missing oxygen atom near the interface of o-Hf0.5Zr0.5O2(100) on a-SiO2, 5.0 Å into the amorphous SiO2 from interface 1, total charge 0, reaction: Si-Si + H2O → Si-OH + H-Si / RPBE (remark: one path at one site in one model; may include a change elsewhere in the stack; the products have a lower arrangement; not checked against measurements) / energy of the final state relative to the neutral site alone and H2O in the gas -0.96 eV